Computed values

Formula & Space group & System & Theory & Remark & Result \\
\hline
CH₃CH₂CH₂C on Ir(100) & - & - & rev-vdW-DF2 & this method missed its lab check & energy of formation from CH₄(g) and H₂(g) 1.70 eV \\
monoclinic HfO₂ & #14 & defect pair of a nitrogen dopant on an oxygen site and a tin dopant on a hafnium site, charge +2, spin 1/2, on the O site with 3 Hf at a mean 2.08 Å, about C1 symmetry, nucleus: O with 3 Hf at 2.05 to 2.15 Å, 2.6 Å from the atom with the most spin & r2SCAN on HSE06 geometries & in a test radical the isotropic part was over 25% off the all-electron value & isotropic hyperfine interaction with the oxygen-17 nucleus -8.53 MHz; axial component of the ¹⁷O hyperfine tensor, (A∥ − A_iso)/2 -6.12 MHz \\
OH-terminated α-cristobalite SiO₂(101) with 4.9 single Si-OH groups per nm² & - & band of the antisymmetric Ru-C stretch of CH bonded to two C and Ru (one mode per cell) at the reacting site before the step O-Ru(EtCp)* + N2H4 → O-Ru(NHNH2)* + EtCpH (earlier: Ru(EtCp)(dmpd) binds at O-H and loses dmpd as Hdmpd; dmpd = 2,4-dimethylpentadienyl), cell area 1.6 nm² & rev-vdW-DF2 & - & mean bond length ⟨r⟩ of the stretching bonds 2.096 Å \\
first intermediate in the aqueous cleavage of the Si-C bond of SiF3-CH2Cl (a cluster model of a low-k film, as made or after a plasma) by OH⁻ & - & 3 further explicit waters, etchant at 1 mol/L, associative path; at this point: adduct & B3LYP-D4/C-PCM & - & r(Si–C_leaving) 1.898 Å; Si-O bond length (entering group) 1.679 Å; ∠(new ligand–central atom–leaving group) 123 degrees \\
molybdenum carbide Mo₂C & #60 & chlorine interstitial, ground-state interstitial configuration, 6 Mo + 3 C nearest neighbours of Cl, C host atoms displaced from ideal positions, μ_Cl from Cl₂ gas & RPBE on rescaled r2SCAN geometries & not checked against measurements; the lowest interstitial has a host atom off its site, which may take a high barrier to reach; in the undisturbed crystal it would dissolve less, bind to vacancies more strongly and perhaps move faster & solution energy without ZPE correction 5.34 eV; energy of solution corrected for zero-point vibrations using r2SCAN frequencies 5.39 eV \\
amorphous oxide of In and Ga in the atomic ratio 1:5 & - & O atom (bonded to 3 Ga; 3.11 Å from the defect) at interstitial H (charge -1; as a hydroxyl; nearest metals Ga at 2.4 Å, Ga at 2.6 Å, Ga at 2.7 Å, Ga at 2.7 Å and Ga at 2.8 Å) & r2SCAN & such values missed their lab check; a learned potential made the glass; metals trap two of the electrons, and in HSE06 such forms are almost never as stable as charge +1 & ¹⁷O C_Q 5.49 MHz; electric field gradient asymmetry parameter 0.37 \\
gaseous Pd(OH)(hfac)⁺ & - & doublet, cation of: (hexafluoroacetylacetonato)(hydroxo)palladium & ωB97M-V//ωB97X-D3(BJ) & - & quartet-state electronic energy with respect to the doublet state 0.50 eV \\
amorphous oxide with a metal composition of In:Ga:Zn = 1:3:2 & - & O atom (bonded to 1 In, 1 Ga and 1 Zn; 2.35 Å from the defect) at an O vacancy holding one H (charge -1; as H on metal; the missing O was bonded to 2 Ga and 1 Zn; nearest metals Ga at 1.6 Å, Zn at 1.7 Å, Ga at 1.9 Å, Ga at 2.9 Å and Zn at 3.4 Å) & HSE06 on r2SCAN geometries & such values missed their lab check; a learned potential made the glass; it may ionize in a larger cell; metals trap two of the electrons, and in HSE06 such forms are almost never as stable as charge +1 & ¹⁷O C_Q 5.43 MHz \\
aqueous cleavage of the Ge-N bond of Ge(OH)3-NHGeH3 (a cluster model of germanium oxynitride) by water & - & pure water, 3 explicit water molecules added, associative alternative to the lowest pathway identified & PBE0-D3(BJ)/SMD//B3LYP-D4 & this method missed its lab check & activation free energy at 25 °C (largest rise from the reactants or any earlier minimum) 54.0 kJ/mol \\
diffusive transport of zinc along the Ir(111)/TiN(111) coincidence interface (TiN terminated by Ti) & - & periodic interface cell with 16:13 surface cells, 13.9° between the lattices, TiN strain 0.8% × 0.8% & RPBE & the same calculation in r2SCAN missed its lab check; an idealized interface & energy of substitutional Zn relative to the lowest-energy Zn configuration there 0.00 eV \\
gaseous TaHF4 & - & name: tetrafluorohydridotantalum & G0W0@ωB97X-D3(BJ)//ωB97X-D3(BJ) & not checked against measurements & vertical ionization energy from occupied level 1 (counted from the HOMO, degenerate levels as one) 12.9 eV; vertical ionization energy from occupied level 2 (counted from the HOMO, degenerate levels as one) 15.4 eV; vertical ionization energy from occupied level 3 (counted from the HOMO, degenerate levels as one) 15.7 eV; vertical ionization energy from occupied level 4 (counted from the HOMO, degenerate levels as one) 15.8 eV; vertical ionization energy from occupied level 5 (counted from the HOMO, degenerate levels as one) 16.2 eV; vertical ionization energy from occupied level 6 (counted from the HOMO, degenerate levels as one) 16.8 eV \\
amorphous oxide of Ga and Zn in the atomic ratio 5:1 & - & H on metal at interstitial H (charge -1) & HSE06 on r2SCAN geometries & such values missed their lab check, which had only other elements; a learned potential made the glass; some sites include a lasting rearrangement of the glass; most sites probably have a lower form & unsigned quadrupolar coupling C_Q of the ²H nucleus, average of 32 sites 0.075 MHz; min abs(C_Q) for ²H over 32 sites 0.040 MHz; max abs(C_Q) for ²H over 32 sites 0.128 MHz; standard deviation (1σ) of the magnitude of the ²H quadrupolar coupling constant C_Q over 32 sites 0.019 MHz; mean magnitude of the nuclear quadrupole coupling constant C_Q of ²H over the 9 sites bonded to 1 Ga 0.077 MHz; mean magnitude of the nuclear quadrupole coupling constant C_Q of ²H over the 9 sites bonded to 2 Ga 0.082 MHz \\